Simulation summary

- GeTiO₄ (space group Cmmm, No. 65): r2SCAN average electron effective mass 0.64 m_0